DFT results

PBEsol run on tetragonal Al2Co5Ti3(110) surface (P4/mmm), 8.2 Å film finished: near-Fermi-level density of states (DOS, window half-width ≈ 0.2 eV) = 0.600 states/eV per atom, spin polarization around the Fermi energy = 5.80 %, max. atomic spin moment ms = 0.205 μ_B
LDA run on Ti4CuAl5 (P3m1), Cd substituting for Al (site 4 of 5), 1 in 20 finished: near-Fermi-level density of states (DOS, window half-width ≈ 0.4 eV) = 0.819 states/eV per atom
MACE-MPA-0+D3(BJ) (machine-learned potential) run on As3SeS2Cl3 (R3) finished: E_f = -0.5 eV per atom
optB88-vdW run on CrB-type NbB (Cmcm), (100) surface, 6.6 Å film finished: near-Fermi-level density of states (DOS, window half-width ≈ 0.2 eV) = 0.706 states/eV per atom
MACE-MPA-0 (machine-learned potential) run on cubic PtCoSi (F-43m), neutral point defect Si_Pt, 24-atom cell, from the pure elements finished: formation energy = 1.4 eV
PBEsol run on cubic ordered Mn3Ge0.5Sn0.25Si0.25 (Fm-3) finished: Mn6GeSi–Mn6GeSn mixing energy (Pm-3 endmembers as reference) = -22.34 meV atom⁻¹, Poisson's ratio (Voigt–Reuss–Hill average) = 0.365, longitudinal acoustic velocity (polycrystalline average) = 6.059 km/s, polycrystalline transverse sound velocity = 2.793 km/s, Debye temperature derived from elastic moduli = 415.2 K
WC run on cubic ordered CoAl1.5Ga0.5 (Pn-3m) finished: near-Fermi-level density of states (DOS, window half-width ≈ 0.4 eV) = 0.605 states/eV per atom
r2SCAN+D3(BJ) run on monoclinic ordered VPtS0.5Se3.5 (Pm) finished: near-Fermi-level density of states (DOS, window half-width ≈ 0.4 eV) = 0.262 states/eV per atom, spin polarization around the Fermi energy = 54.14 %, max. atomic spin moment ms = 1.289 μ_B